[the study of doping limits (r²SCAN+rVV10, against HSE06's band edges)] PbDy2Te4 (P2/m): n-type doping limit below the conduction band minimum = 0.52 eV, lowest Fermi level attainable by p-type doping, referenced to the VBM = 0.50 eV
[DFT (r2SCAN)] CaCd3O4 (Cmmm, no. 65): magnetization M = 0.00 Bohr magnetons per atom
[r²SCAN+rVV10] Bi3SbS6 (P2_1/m, no. 11): compression modulus = 36 GPa
[DFT (r2SCAN)] quadruple perovskite NaMn7O12 (310) (Im-3, no. 204), slab: large: O adsorption energy (r2SCAN) = 1.78 eV
[the study of a defect in DD-RSH-CAM (with r²SCAN+rVV10's lattice and size correction)] N2O (Pnma, no. 62), hydrogen interstitial defect (H(i)): donor level below the CBM (DD-RSH-CAM) = 7.38 eV, acceptor charge transition level (CTL) of the defect above EV in DD-RSH-CAM = 8.04 eV, deepest defect level from the nearest band edge (DD-RSH-CAM) = 4.28 eV, DD-RSH-CAM formation energy of H_i⁺ at the VBM referenced to H2 gas = -2.92 eV
[r²SCAN+rVV10] CuInTe2 (110) (I-42d, no. 122), atoms: as cut, against: water: semi-local DFT ionization potential (IP) = 4.71 eV, EA (semi-local DFT) = 4.25 eV
[DFT (r2SCAN)] CaSc5Pd6 (Cmmm, no. 65): density = 6.80 g/cm3, formation energy with respect to competing phases = 21 meV per atom, cohesive energy = 4.76 eV/atom, density of states at the Fermi level = 0.57 per eV per atom
[r²SCAN with independent particles and HSE06's gap, where absorption reaches 1 per μm] BaCu2O2 (I41/amd), gap: HSE06, wavelength: 589, thickness: 500: threshold energy hν for an absorption coefficient of 1 per micron = 2.76 eV